Computed values

We ran HSE06+D3(BJ) on a sheet of NbSn3S8 (P2/m) (1 layer) and found that its electron work function is 5.8 eV.
When the (110) surface of W2MoGe2Si4 (I4mm, tetragonal) (4.6 Å thin film) is calculated with r²SCAN+SOC, the electron work function is 4.5 eV.
When the (001) surface of NbW6Mo5 (Immm, orthorhombic) (13.4 Å thin film) is calculated with HSE06, the electron work function is 4.7 eV.
We ran optPBE-vdW on the (110) surface of Sc2PtSn (P4/mmm, tetragonal) (4.6 Å thin film) and found that its electron work function is 3.9 eV.
We ran LDA on a 2D form of ZrSeTe (P63mc, hexagonal) (5-layer slab) (remark: doubtful) and found that its electron work function is 5.2 eV.
We ran r2SCAN on the (010) surface of Hf5Ga (Cmmm, orthorhombic) (6.5 Å thin film) and found that its electron work function is 4.0 eV.
When the (10-11) surface of PdAu2 (R-3m, rhombohedral) (8.6 Å thin film) is calculated with HSE06, the electron work function is 5.0 eV.
We ran PBEsol on the (11-20) surface of Hf3NbN4 (R-3m) (7.9 Å film) and found that its electron work function is 3.6 eV.
When the (110) surface of V2NiCu (P4/mmm, tetragonal) (8.8 Å thin film) is calculated with r²SCAN+rVV10, the electron work function is 4.4 eV.
We ran LDA on the (001) surface of MnAsSe (P21/c) (10.7 Å film) and found that its electron work function is 5.0 eV.
We ran HSE06 on the (11-20) surface of Ta2BP (P63/mmc, hexagonal) (8.3 Å thin film) and found that its electron work function is 4.2 eV.
We ran r2SCAN on the (11-20) surface of CoPt (R3m, rhombohedral) (5.3 Å thin film) and found that its electron work function is 4.9 eV.
We ran LDA on a 2D form of MoTlOCl4 (C2, monoclinic) (2-layer slab) (remark: doubtful) and found that its electron work function is 6.0 eV.
When the (110) surface of Ru2Rh2NiAl5 (P4mm) (8.4 Å film) is calculated with GAM, the electron work function is 4.6 eV.
When the (101) surface of NbPt3Al2 (P4/mmm, tetragonal) (8.2 Å thin film) is calculated with PBEsol, the electron work function is 4.6 eV.
When the (100) surface of Ru2Co2NiSi10 (C2/m, monoclinic) (9.1 Å thin film) is calculated with WC, the electron work function is 4.2 eV.